Computed values

Ir(hfac)(CO)2 adsorbed on Ir(211) precovered with 7.7 CO per nm², 1.82 nm² cell, hfac: hexafluoroacetylacetonate
functional: rev-vdW-DF2
remark: it may split as it lands
Ir-O bond length within the adsorbate: 2.12 Å
longest C-F bond length within the adsorbate: 1.36 Å

a-InZnO (In:Zn = 1:2), metal with a share of the trapped electrons at an O vacancy holding one H (charge -1; with two electrons trapped on metals)
functional: LAK on r²SCAN geometries
remark: such values missed their lab check, which had only other elements; a learned potential made the glass; most sites may ionize in a larger cell; some sites include a lasting rearrangement of the glass; most sites are probably less stable than at charge +1
size of the quadrupole coupling C_Q of ¹¹⁵In (mean over 21 sites where that is In): 263 MHz
size of the quadrupole coupling C_Q of ¹¹⁵In (lowest of 21 sites where that is In): 156 MHz
size of the quadrupole coupling C_Q of ¹¹⁵In (highest of 21 sites where that is In): 418 MHz
scatter (1σ) of the size of the quadrupole coupling C_Q of ¹¹⁵In (over 21 sites where that is In): 64 MHz
size of the quadrupole coupling C_Q of ¹¹⁵In (mean over the 6 sites where it's bonded to 3 O): 310 MHz
size of the quadrupole coupling C_Q of ¹¹⁵In (mean over the 10 sites where it's bonded to 4 O): 237 MHz